Computed values

With r²SCAN on HSE06 geometries, we obtain for a carbon–tungsten defect pair (C_{O}–W_{Hf}) in monoclinic HfO2 (charge +1, spin 1/2, on the O site with 4 Hf at a mean 2.20 Å, about C1 symmetry, nucleus: O with 3 Hf at 2.15 to 2.27 Å, 1 W at 2.20 Å, 1 C at 2.44 Å and 1 O at 2.44 Å, 2.44 Å from the atom with the most spin) (remark: this charge is never the stable one) a nuclear quadrupole coupling constant of ¹⁷O of -2.75 MHz and an atomic spin population (Voronoi partitioning) of 0.094 electrons.